DFT results

[DFT-PBE] Al7InP6As2 (space group C2): In–neighbour distance averaged over the 4 closest atoms = 2.552 angstrom, Al–neighbour distance averaged over the 4 closest atoms = 2.415 angstrom
[PET-MAD-S 1.6 (machine-learned potential)] La4BiSb (space group I4mm): ΔEf = -0.99 eV/atom
[DFT-PBE] Pt3S2Se4(010) surface (space group C2/m), t_film = 7.4 Å (remark: doubtful): workfunction = 5.01 eV
[DFT-PBE] Sc2Ga4YAlN8 (space group I-4m2) (remark: doubtful: it includes the strain energy of another functional's geometry): ΔEf = -0.90 eV/atom
[hybrid DFT (HSE06)] antifluorite Mg2Si: calculated maximum gap around the Fermi energy = 0.619 eV, calculated occupied-unoccupied gap = 0.619 eV; vs experiment: band gap = 0.77 eV (antifluorite, 0 K)
[HSE06+D3(BJ)] Ga2CS (space group P3m1), neutral gallium vacancy (4-fold site), (0001) biaxial strain ε = +2% (indexed on the ordered crystal's axes), 36 atoms per cell (remark: doubtful): total spin moment per cell = 3 Bohr magnetons
[DFT (r2SCAN)] RuAs4 (space group P21/c): atomic volume = 18.9 Å3/atom
[DFT-PBE] CoNiAl2 (space group P21) (remark: doubtful: it includes the strain energy of another functional's geometry): ΔEf = -0.51 eV/atom